Simulation summary

HSE06 run on potassium cuprate(III) (space group Cmcm), (100)-oriented surface, KCuO2 termination above KCuO2, from the bulk band edges finished: electron affinity = 2.60 eV
HSE06 run on CdZn3Se4 (001) (space group Amm2), a half layer of CdZn termination above 2 Se, from the bulk band edges finished: electron affinity = 3.78 eV